DFT results

| Compound | Symmetry | System | Method | Remark | Result |
|---|---|---|---|---|---|
| the reaction Ni(CH2CHCH2)(Cp)* → Ni(cyclo[CCHCHCHCH])(CH2CHCH2)* + H* on Ni/Si-terminated NiSi(111) precovered with 2.6 Si per nm² | - | 1.16 nm² cell | r²SCAN+rVV10//rev-vdW-DF2 | the same calculation in rev-vdW-DF2 missed its lab check on clean surfaces' barriers; it binds differently on the clean surface | ΔE$_a$,app (covered − clean), with gas-phase reference states 0.37 eV |
| the aqueous oxidation of the Ge-Si bond of GeH(SiH3)2-SiH3 (a cluster model of SiGe) by ClO⁻ | - | 3 further explicit waters, etchant at 1 mol/L, multistep oxidation | PBE0-D3(BJ)/SMD//B3LYP-D4 | this method missed its lab check; the change with temperature is unreliable; only the oxidant's O transfer was searched, and its Cl transfer may be much faster; ωB97M-V's barriers for Ge and SiGe are far above those from measured etch rates | log10 of the per-bond transition state theory rate in s⁻¹ at 80 °C in 1 M etchant 4.5 |
| clean monoclinic WO$_3$(001) surface | - | etch step *W + *OH + HF(g) → *W-F + H2O(g) (HF turning OH into H2O; once the site has reacted with 1 HF), 1.08 nm² surface cell | ωB97M-V//r²SCAN+rVV10 | not checked against measurements | adsorption energy before reaction (negative if bound) -0.79 eV; net reaction energy including product desorption, relative to the separated reactants 1.39 eV; ΔE$_{rxn}$ (separated reactants → separated products, most favourable site found) 0.05 eV; ΔE$_{rxn}$ (separated reactants → adsorbed products, before desorption) -0.86 eV |
| Pca2₁ HfO$_2$ with Ba on 6.25% and Nb on 12.5% of the cation sites | - | zero stress, single Hf$_{26}$Nb$_4$Ba$_2$O$_{64}$ SQS, homogeneous polarization switching via the tetragonal phase | HSE06 on r²SCAN+rVV10 geometries | not checked against measurements | energy barrier to polarisation reversal, ΔE$_b$ 39.7 meV per formula unit |
| clean GaAs(110) surface under −1.5% in-plane strain | - | reaction PH3(g) → PH2* + H* (dissociative adsorption; PH2 goes to the Ga atom and H to the As atom) at two bonded surface atoms (bare Ga and bare As), 1.31 nm² surface cell | HSE06-D3(BJ)//r²SCAN+rVV10 | not checked against measurements | adsorption energy before reaction (negative if bound) -0.95 eV; reaction energy ΔE, separated reactants → product -0.66 eV |
| c-BN | - | carbon–magnesium complex (C$_{\mathrm{B}}$–Mg$_{\mathrm{B}}$), charge -2, atom: Mg with 4 N at 1.81 to 1.85 Å, part of the defect | HSE06 ΔSCF on r²SCAN geometries | such values missed their lab check, which had only other elements; the frozen core may make Mg's shifts 10 to 20% too large | Mg 2p core-level binding energy shift relative to substitutional Mg on the B site in charge state -1 -0.28 eV |
| amorphous indium gallium zinc oxide with an atomic ratio of In:Ga:Zn = 1:1:4 | - | Ga atom (bonded to 4 O; 2.71 Å from the defect) at an O vacancy (charge +2; the missing O was bonded to 2 In and 2 Zn; nearest metals Zn at 2.2 Å, Zn at 2.2 Å, Ga at 2.7 Å, In at 2.8 Å and In at 2.9 Å) | r²SCAN | such values missed their lab check; a learned potential made the glass | gallium-71 quadrupolar coupling C_Q 13.8 MHz; quadrupole asymmetry parameter η 0.59 |
| Co diffusion along the Σ7 (21-30)[0001] symmetric tilt grain boundary in hcp Ru | - | - | GGA-PBEsol | the same calculation in r2SCAN missed its lab check; may depend on the cell's width | activation energy Q for diffusion parallel to [0001], incl. any defect formation 2.27 eV; activation energy difference relative to bulk diffusion, along the easiest direction -2.93 eV; activation energy in the easiest direction minus the bulk value, plus the segregation energy -3.38 eV |
| hydroxylated m-HfO$_2$(-111) with 2.3 terminal OH, 2.3 bridging OH and 2.3 H$_2$O per nm² | - | O atom (bonded to H and C, and to Hf of the surface) of intact adsorbed EtOH, coverage = 0.76/nm2 | r²SCAN ΔSCF on r²SCAN+rVV10 geometries | not checked against measurements | O 1s core-level binding-energy shift from O bonded to H and C in ethanol vapor -0.37 eV; initial-state part of the O 1s shift (relative to O bonded to H and C in gaseous EtOH) 1.57 eV; final-state (screening) part of the O 1s shift (relative to O bonded to H and C in gaseous EtOH) -1.94 eV |
| corner-site SiH-Si bond of a Si10 cluster model of H-terminated Si(111), oxidized in water by a H$_2$O$_2$ + NH$_3$ mixture | - | +3 explicit H2O, [preassociated etchant] = 1 M, stepwise oxidation | ωB97M-V/C-PCM//B3LYP-D4 | this method missed its lab check | Gibbs energy of activation at 25 °C taken as the largest increase from the reactants or any preceding minimum 80.5 kJ/mol; log10 k (Eyring, per bond, k in s⁻¹, 25 °C, 1 M preassociated etchant) -1.3 |
| Ni$_2$Al$_3$ | P-3m1, #164 | oxygen–vacancy complex (O$_{\mathrm{i}}$–Vac$_{\mathrm{Al}}$), vacant Al site, Wyckoff position 2d | RPBE | not checked against measurements; a lower pair with a displaced host atom isn't counted; only metastable, as the same atoms are lower as a pair | ΔE$_f$ relative to the most stable O site (Ni-rich limit set by E$_f$ = 0 for a native defect) 2.03 eV; ΔE$_f$ relative to the most stable O site (Al-rich limit set by E$_f$ = 0 for a native defect) 3.30 eV; formation energy relative to the most stable O site, at the midpoint of the chemical potential range 2.56 eV |
| *Al(CH$_3$)F$_2$ → *Al(CH$_3$)F + *F on NiAl(100) (Al-terminated) | - | - | r²SCAN+rVV10//rev-vdW-DF2 | the same calculation in rev-vdW-DF2 missed its lab check | energy barrier for the surface reaction from the adsorbed initial state 0.56 eV; transition-state energy relative to the gas-phase reactant -2.33 eV |